Calculated properties

DFT (r2SCAN) predicts that Ru<sub>6</sub>Co<sub>8</sub>CuAg (P1, No. 1) (remark: doubtful: it includes the strain energy of another functional's geometry) has an energy of mixing from Ru3Co4Ag and Ru3Co4Cu in the Cm structure of 4.856 meV/atom.